At the TASK level, interstitial-type O defect near the boundary of non-crystalline Al₂O₃ on non-crystalline InGa₃Zn₂O₈ (z = 0.2 Å into a-InGa₃Zn₂O₈ (z = 0 at interface 1), nearest bonded atoms 1 O at q = +2, 2 Ga and 2 Zn at q = -2) (remark: one site in one model; a metastable level in HSE06; the glass itself may hold the carrier; its depth differs with its charge; the same calculation in HSE06 missed its lab check) shows a (-1/-2) charge transition level above the a-InGa₃Zn₂O₈ VBM of 0.79 eV.

At the HSE level, carbon on the oxygen site with added hydrogen near the interface of a-HfO₂ on a-InGa₃Zn₂O₈ (0.1 angstroms inside the HfO₂ (amorphous) from interface 1) (remark: one site in one model; one charge is only metastable; the glass itself may hold the carrier; the passivant doesn't stay bonded at the defect; includes a wider rearrangement of the stack; its depth differs with its charge; this method missed its lab check) shows a (+7/+5) charge transition level above the a-InGa₃Zn₂O₈ VBM of 2.90 eV and a (+3/+2) charge transition level above the a-InGa₃Zn₂O₈ VBM of 3.45 eV.